AMSET without the carriers' screening of phonons (r2SCAN's bands fitted to HSE06's, with spin-orbit coupling) gives ordered Mg0.25Hg0.75Te (space group P-43m) a μe (n = 10¹⁹ cm⁻³, 900 K, AMSET) of 150 cm2/V·s.